Computed values

## clean buckled-dimer Si(100)-p(2×2), reaction SiCl3* → SiCl2* + Cl* (further dissociation; following Si2Cl6 → SiCl3* + SiCl3*; the grafted Si is bonded to one Si of the surface; SiCl3 = trichlorosilyl), surface supercell of 1.18 nm²
transition-state theory on r2SCAN+rVV10 results
remark: not checked against measurements; the path was followed in a higher electronic state
log10 of the rate constant of crossing the barrier in s⁻¹ (100 °C): 2.4
log10 of the rate constant of crossing the barrier in s⁻¹ (200 °C): 4.7
log10 of the rate constant of crossing the barrier in s⁻¹ (300 °C): 6.2
log10 of the rate constant of crossing the barrier in s⁻¹ (400 °C): 7.3

## hydroxylated bixbyite Y₂O₃(111) with 3.1 bridging OH/nm², reaction O-H* + TiCl4 → O-TiCl3* + HCl (first ligand exchange), surface supercell of 1.94 nm²
transition-state theory on ωB97M-V//r2SCAN+rVV10 results
remark: r2SCAN+rVV10 missed its lab check on barriers; a lower path may exist; the products lie above the transition state
log10 of the rate constant of crossing the barrier in s⁻¹ (from the adsorbed state, 100 °C): 1.9
log10 of the rate constant of crossing the barrier in s⁻¹ (from the adsorbed state, 200 °C): 4.2
log10 of the rate constant of crossing the barrier in s⁻¹ (from the adsorbed state, 300 °C): 5.7
log10 of the rate constant of crossing the barrier in s⁻¹ (from the adsorbed state, 400 °C): 6.7

## (0001) LaF₃, ligand transfer F* + TiCl4 → Cl* + TiFCl3, which hands Cl to a top La atom (originally bonded to 9 F; already with 1 Cl in place of as many F), cell area 1.33 nm²
transition-state theory on ωB97M-V//r2SCAN+rVV10 results
remark: r2SCAN+rVV10 missed its lab check on barriers; a lower path may exist; other bonds change too; the products lie above the transition state
log10 of the rate constant of crossing the barrier in s⁻¹ (from the adsorbed state, 150 °C): 7.7
log10 of the rate constant of crossing the barrier in s⁻¹ (from the adsorbed state, 250 °C): 8.5
log10 of the rate constant of crossing the barrier in s⁻¹ (from the adsorbed state, 350 °C): 9.1

## α-cristobalite SiO₂(101) surface with a single-silanol density of 4.9 nm⁻², reaction O-Ta(NMe2)4* + O3 → O-Ta(NMe2)3(NMeCH2-OOOH)* (oxidant's insertion; following O-H* + Ta(NMe2)5 → O-Ta(NMe2)4* + HNMe2; the grafted Ta is bonded to one O of the surface), surface supercell of 1.63 nm²
transition-state theory on RPBE//r2SCAN+rVV10 results
remark: not checked against measurements; a higher saddle may lie on the way; a spin crossing wasn't calculated; an electron probably moves on adsorption; its electronic state is in doubt; one determinant describes ozone poorly; the surface has already gained unpaired spins
log10 of the rate constant of crossing the barrier in s⁻¹ (from the adsorbed state, 100 °C): 4.2
log10 of the rate constant of crossing the barrier in s⁻¹ (from the adsorbed state, 200 °C): 5.8
log10 of the rate constant of crossing the barrier in s⁻¹ (from the adsorbed state, 300 °C): 6.9
log10 of the rate constant of crossing the barrier in s⁻¹ (from the adsorbed state, 400 °C): 7.6

## clean Si(001) 2×1, reaction Ge2H6(g) → Ge2H5* + H* (dissociative adsorption) at neighbouring atoms of two dimers in one row (bare Ge and bare Ge), surface supercell of 2.36 nm²
transition-state theory on HSE06-D3(BJ)//r2SCAN+rVV10 results
remark: r2SCAN+rVV10 missed its lab check on barriers
log10 of the rate constant of crossing the barrier in s⁻¹ (from the adsorbed state, 800 °C): 9.1
log10 of the rate constant of crossing the barrier in s⁻¹ (from the adsorbed state, 1000 °C): 9.5

## clean GaN(101̄0) but for one Si atom in the closest like top site not directly bonded to the site, reaction H* + H* → H2(g) (recombinative desorption) at two bonded surface atoms (Ga-H and N-H), surface supercell of 1.32 nm²
transition-state theory on ωB97M-V//r2SCAN+rVV10 results
remark: r2SCAN+rVV10 missed its lab check on barriers
log10 of the rate constant of crossing the barrier in s⁻¹ (700 °C): 0.1
log10 of the rate constant of crossing the barrier in s⁻¹ (900 °C): 2.4
log10 of the rate constant of crossing the barrier in s⁻¹ (1100 °C): 4.0

## (2×1) Ge(100) with one chlorine atom chemisorbed on each atom of the surface dimers, etch step (*Ge)2(*GeCl)GeCl + H2O(g) → (*Ge)2GeCl(OH) + *GeHCl (H2O breaking the Ge-Ge dimer bond), in-plane cell area of 1.28 nm²
transition-state theory on HSE06-D3(BJ)//r2SCAN+rVV10 results
remark: r2SCAN+rVV10 missed its lab check on barriers
log10 of the rate constant of crossing the barrier in s⁻¹ (from the adsorbed state, 25 °C): -11.9
log10 of the rate constant of crossing the barrier in s⁻¹ (from the adsorbed state, 250 °C): -1.7
log10 of the rate constant of crossing the barrier in s⁻¹ (from the adsorbed state, 600 °C): 3.8

## TiN(111) capped by a complete NH layer occupying the next N layer's sites, reaction N-H* + ZrCl4 → N-ZrCl3* + HCl (first ligand exchange), surface supercell of 0.93 nm²
transition-state theory on r2SCAN+rVV10 results
remark: this method missed its lab check on barriers
log10 of the rate constant of crossing the barrier in s⁻¹ (from the adsorbed state, 100 °C): 7.6
log10 of the rate constant of crossing the barrier in s⁻¹ (from the adsorbed state, 200 °C): 8.8
log10 of the rate constant of crossing the barrier in s⁻¹ (from the adsorbed state, 300 °C): 9.5
log10 of the rate constant of crossing the barrier in s⁻¹ (from the adsorbed state, 400 °C): 10.0

## otherwise H-covered Ge(001)-2×1, reaction CH3* + H* → CH4(g) (recombinative desorption) at the two atoms of one dimer (Ge-CH3 and Sn-H), 2.56 nm² cell
transition-state theory on rev-vdW-DF2//r2SCAN+rVV10 results
remark: r2SCAN+rVV10 missed its lab check on barriers; the surface rearranged as it relaxed
log10 of the rate constant of crossing the barrier in s⁻¹ (300 °C): -1.8
log10 of the rate constant of crossing the barrier in s⁻¹ (400 °C): 0.5
log10 of the rate constant of crossing the barrier in s⁻¹ (500 °C): 2.2

## hydroxylated α-Al2O3(0001), with 15.3 bridging OH per nm², reaction O-H* + O-AlCl2* → (O)2AlCl* + HCl (later ligand exchange; following O-H* + AlCl3 → O-AlCl2* + HCl; the grafted Al is bonded to one O and two OH of the surface), 1.37 nm² cell
transition-state theory on r2SCAN+rVV10 results
remark: this method missed its lab check on barriers; the products lie above the transition state
log10 of the rate constant of crossing the barrier in s⁻¹ (100 °C): 6.7
log10 of the rate constant of crossing the barrier in s⁻¹ (200 °C): 7.9
log10 of the rate constant of crossing the barrier in s⁻¹ (300 °C): 8.7
log10 of the rate constant of crossing the barrier in s⁻¹ (400 °C): 9.3

## Au(111) with a terrace F coverage of 3.4 nm⁻², etch step *AuF + *F → AuF2(g) (the Au is an adatom, and takes F from the terrace), cell area 1.16 nm²
transition-state theory on RPBE//r2SCAN+rVV10 results
remark: not checked against measurements; the products lie above the transition state
log10 of the rate constant of crossing the barrier in s⁻¹ (from an intermediate, 25 °C): 8.6
log10 of the rate constant of crossing the barrier in s⁻¹ (from an intermediate, 250 °C): 10.4
log10 of the rate constant of crossing the barrier in s⁻¹ (from an intermediate, 600 °C): 11.3

## (0001) face of β-Si₃N₄ bearing 6.0 NH₂ and 6.0 NH per 100 Å², reaction N-H* + Si2H6 → N-SiH2(SiH3)* + H2 (first ligand exchange), simulation cell of area 1.50 nm²
transition-state theory on r2SCAN+rVV10 results
remark: this method missed its lab check on barriers
log10 of the rate constant of crossing the barrier in s⁻¹ (from the adsorbed state, 300 °C): 0.5
log10 of the rate constant of crossing the barrier in s⁻¹ (from the adsorbed state, 400 °C): 2.1

## hydrogen-covered GaN(0001̄), reaction AlCH3(g) + H* → AlH(CH3)* (insertion in a surface bond) at a surface N atom, 0.75 ML H coverage, 1.05 nm² surface cell
transition-state theory on HSE06-D3(BJ)//r2SCAN+rVV10 results
remark: not checked against measurements
log10 of the rate constant of crossing the barrier in s⁻¹ (from the adsorbed state, 700 °C): 8.9
log10 of the rate constant of crossing the barrier in s⁻¹ (from the adsorbed state, 900 °C): 9.7
log10 of the rate constant of crossing the barrier in s⁻¹ (from the adsorbed state, 1100 °C): 10.2

## clean RuO₂(110) surface, etch step *OH + *OH → *O + H2O(g) (H2O forming from OH and a neighbouring OH; once the site has reacted with 2 HBr), cell area 1.18 nm²
transition-state theory on RPBE//r2SCAN+rVV10 results
remark: not checked against measurements; its electronic state is in doubt; r2SCAN+rVV10's magnetism here may be an artefact; the initial surface may have a lower form; the products lie above the transition state
log10 of the rate constant of crossing the barrier in s⁻¹ (25 °C): -15.9
log10 of the rate constant of crossing the barrier in s⁻¹ (250 °C): -3.1
log10 of the rate constant of crossing the barrier in s⁻¹ (600 °C): 3.7

## GaSb(110) clean surface, reaction GaCl3(g) → GaCl2* + Cl* (dissociative adsorption; GaCl2 goes to the Sb atom and Cl to the Ga atom) at two bonded surface atoms (bare Ga and bare Sb), surface supercell of 1.58 nm²
transition-state theory on HSE06-D3(BJ)//r2SCAN+rVV10 results
remark: r2SCAN+rVV10 missed its lab check on barriers
log10 of the rate constant of crossing the barrier in s⁻¹ (from the adsorbed state, 400 °C): 6.6
log10 of the rate constant of crossing the barrier in s⁻¹ (from the adsorbed state, 550 °C): 7.7
log10 of the rate constant of crossing the barrier in s⁻¹ (from the adsorbed state, 700 °C): 8.5

## H-terminated 3C-SiC(001)-(2×1), reaction H* + H* → H2(g) (recombinative desorption) at the two atoms of one dimer (Si-H and Si-H), surface supercell of 1.52 nm²
transition-state theory on r2SCAN+rVV10 results
remark: this method missed its lab check on barriers; a higher saddle may lie on the way; other bonds change too
log10 of the rate constant of crossing the barrier in s⁻¹ (1100 °C): 1.1
log10 of the rate constant of crossing the barrier in s⁻¹ (1350 °C): 3.1
log10 of the rate constant of crossing the barrier in s⁻¹ (1600 °C): 4.5